Within hybrid DFT (HSE06), Mg6NiGa2 [P-62m] is found to have a Voigt–Reuss–Hill shear modulus of 27.81 GPa, a Young's modulus E in the Hill approximation of 70.56 GPa, a C11 of 99.65 GPa, a C12 of 36.10 GPa, a C13 of 33.88 GPa and a C33 of 62.86 GPa.